DFT results

| Crystal | Case | Theory | Remark | Energy barrier for the surface reaction from the adsorbed initial state [eV] |
|---|---|---|---|---|
| reaction MoCp2Cl2* → Mo(cyclo[CCHCHCHCH])CpCl2* + H* on Mo(110) precovered with 11.4 H per nm² | 1.75 nm² surface supercell | optB88-vdW//rev-vdW-DF2 | the same calculation in rev-vdW-DF2 missed its lab check on clean surfaces' barriers; an adsorbed state may be short-lived | 1.10 |
| the reaction AlH(CH3)2* → Al(CH3)2* + H* on Al/Ni-terminated NiAl(110) precovered with 2.4 dmap per nm² | 1.64 nm² cell, dmap: 1-dimethylamino-2-propoxide | optB88-vdW//rev-vdW-DF2 | the same calculation in rev-vdW-DF2 missed its lab check on clean surfaces' barriers; the layer rearranges into a higher form than its reference, and a lower one may exist; an adsorbed state may be short-lived; the layer has a lower arrangement that the search missed; only an estimate, as no saddle converged; the top lies below the separated reactants or products | -0.05 |